Simulation summary

titanium digermanide (space group I4/mmm, #139); r²SCAN; formation energy from the elements -0.21 eV atom⁻¹
half-Heusler LiMgP (space group F-43m), -0.5% uniaxial strain along [110]; DFT-LDA; V/N 17.2 A^3/atom
plumbous chloride, atomically thin sheet; DFT-LDA; hole effective mass (harmonic mean over directions) 1.764 m_e; average in-plane Young's modulus of the sheet 15.37 N/m
Rh5Ni (space group P-6m2); GGA-PBE; formation energy from the elements 0.06 eV atom⁻¹
KBiO2 (space group P4mm, #99); revPBE+D3(BJ); electron effective mass 0.32 m_e
hexagonal close-packed elemental lithium; WC; computed Eg 0.00 eV [experimental value: Li (bcc, Im-3m): band gap = 0 eV (a metal, no gap)]
CoCuSb6 (space group Pmn2_1, #31); r²SCAN+rVV10; D(E) averaged from about 0.4 eV below to about 0.4 eV above EF 0.470 states/eV per atom
Zr3PtS8 (space group R-3m, #166), -3% biaxial strain in the (11-20) plane; GGA-PBE; V/N 21.8 A^3/atom
ordered K0.5Li0.5Te (space group P6_3/mmc, #194), at 2 GPa; PET-OMAD-S (machine-learned potential); V/N 30.8 A^3/atom
Zn3SSeTe (space group P3m1, #156); GW (G0W0@PBE); computed Eg 1.24 eV
Hf5C2N3 (space group R-3m, #166); LAK; D(E) averaged from about 0.2 eV below to about 0.2 eV above EF 0.209 states/eV per atom
ordered Zr0.5Ti0.5N (space group P4/mmm, #123); MACE-MPA-0 (machine-learned potential); elastic stiffness constant C44 100.5 GPa; polycrystalline Poisson's ratio ν (Hill average) 0.289; longitudinal wave velocity of the polycrystalline aggregate 8.215 km/s; aggregate shear-wave velocity VS 4.476 km/s; ΘD (elastic) 665.8 K